First-principles data

Crystal	Space group	System	Theory	Remark	Interatomic distance of the most elongated Ti-Al neighbor pair at 12.5% strain in tension [Å]	Interatomic distance of the most elongated Ti-Al neighbor pair at 13.8% strain in tension [Å]	Interatomic distance of the most elongated Ti-Al neighbor pair at 15% strain in tension [Å]	Interatomic distance of the most elongated Ti-Al neighbor pair at 17.5% strain in tension [Å]
AlTi	No. 123	L10 structure, in tension along [101], other stresses relaxed	r2SCAN	run without spin, though a magnetic state lies lower at the highest stress	3.197	3.233	3.268	3.339